Rb$_2$KAu$_3$As$_2$ (space group R-3m, No. 166)
functional: r²SCAN+rVV10
conduction-band effective mass: 0.36 m_e